Computed values

Calculations on Cd(In) (site 1 of 2) in tetragonal Pd₁₂CuIn₃ (#123) (1 of 6 replaced) with PBEsol yield a density of states within about 0.4 eV of the Fermi energy of 0.834 states/eV per atom.
With PBEsol, we obtain for neutral Va(Sc) (4-fold site) in tetragonal YSc₂Zn (#99) (32-atom cell, μi = μi(pure element)) a defect formation energy of 1.8 eV.
Calculations on a slab model of the (001) surface of Ir₂RhAl₈ (≈11-Å-thick layer with the outermost Al substituted by Pt, indices in the ordered crystal's lattice basis) with HSEsol yield a density of states within about 0.2 eV of the Fermi energy of 0.358 states/eV per atom.
With PET-MAD-S 1.6 (machine-learned potential), we obtain for Rh(Ti) (11-fold site) in hexagonal Ti (#191) (1 of 36 replaced) a substitutional energy of -1.3 eV.
Calculations on a (101̄0)-oriented surface of hexagonal Zr₃CoNi₂Al₃ (#189) (film thickness 11.7 Å) with LDA yield a work function φ of 3.9 eV.
Calculations on a (010)-oriented surface of monoclinic La₂S₃ (#12) (film thickness 6.3 Å) with HISS yield a calculated smallest direct gap of 3.599 eV. Experiment gives bulk La2S3 (γ, Th3P4-defect structure, I-43d) an optical gap of 2.8 eV.
Calculations on a slab model of the (001) surface of Ta₂Rh₂In (≈8-Å-thick layer with the outermost Ta substituted by V, indices in the ordered crystal's lattice basis) with MS-PBEl yield a density of states within about 0.2 eV of the Fermi energy of 0.950 states/eV per atom, a near-EF spin polarization of 78.34 % and a maximum local spin moment of 2.098 μ_B.
Calculations on hexagonal BaPtZn (#194) with PET-MAD-S 1.6 (machine-learned potential) yield a Voigt–Reuss–Hill shear modulus of 21.25 GPa, a modulus of elasticity (Hill average) of 56.58 GPa, a C11 of 100.4 GPa, a C12 of 58.41 GPa, a C13 of 35.69 GPa and a C33 of 65.72 GPa.
With HSE06, we obtain for an ultrathin sheet of tetragonal Cu₂CrSe₄ (#111) (1L nanosheet) a calculated smallest direct gap of 1.390 eV.
With optB86b-vdW, we obtain for X1-Lu₂SiO₅ (remark: doubtful: it includes the strain energy of another functional's geometry) a ΔEf of -3.5 eV per atom.
With WC, we obtain for V substituting for Si in 3C-SiC (F-43m) (1 in 27) (remark: doubtful: it includes the strain energy of another functional's geometry) a substitutional energy of 2.4 eV.
Calculations on neutral Va(S) (next to 3 Cd and 1 Mg) in monoclinic Mg₂Cd₃HgS₆ (#8) (36-atom cell, μi = μi(pure element)) with r2SCAN yield a defect formation energy of 3.1 eV.
Calculations on a (100) film of Cd2HgTe3 (about 14 Å thick ({11-20} on the underlying hexagonal axes), with Se for the outermost Te) with PBEsol+D3 yield a conduction band minimum below the vacuum level of 4.4 eV.
Calculations on a (100)-oriented surface of tetragonal Rb₂MgCl₂I₂ (#139) (film thickness 10.2 Å) with HSE06 yield a valence band maximum below the vacuum level of 6.1 eV.
Calculations on a (100)-oriented surface of monoclinic AgSnMnTe₃ (#11) (film thickness 15.1 Å) with PBEsol yield an avg. NN distance rNN of 2.756 angstrom, a z_max − z_min of the slab's atomic positions of 14.74 angstrom and a minimum interatomic distance of 2.676 angstrom.
With PBEsol, we obtain for a (100)-oriented surface of perovskite SrHfS₃ (#62) (film thickness 10.6 Å) a valence band maximum below the vacuum level of 6.1 eV.
Calculations on a (311)-oriented surface of L12 VRh₃ (film thickness 6.8 Å) with PBEsol yield a density of states within about 0.2 eV of the Fermi energy of 1.145 states/eV per atom.
Calculations on rhombohedral IrCo₂Al₄ (#166) with r2SCAN+rVV10 yield a ΔEf of -0.5 eV per atom.
Calculations on BaIn2Po4 (I422) with LDA yield a mean atomic volume of 38 Å^3/atom.
Calculations on neutral Va(Si) in CsCl-type OsSi (periodic cell with 32 atoms) with vdW-DF-cx yield a density of states within about 0.4 eV of the Fermi energy of 0.365 states/eV per atom.
Calculations on a slab model of the (010) surface of YAlO₃ (≈11-Å-thick layer with the outermost O substituted by Se, indices in the ordered crystal's lattice basis) with PBEsol yield a calculated energy band gap of 0.8 eV.
Calculations on neutral Va(H) in a sheet of LiH₂N (48-atom cell, μi = μi(pure element)) with r2SCAN yield a defect formation energy of 2.3 eV.
With HISS, we obtain for tetragonal Y₂PtIn (#123) a density of states within about 0.2 eV of the Fermi energy of 0.398 states/eV per atom and a Fermi velocity averaged over the Fermi surface of 7.029 10⁵ m/s.
Calculations on LaNiCu2 (P63/mmc) with PET-OMat-S (machine-learned potential) yield a C44 of 15.61 GPa and a VRH Poisson's ratio of 0.379.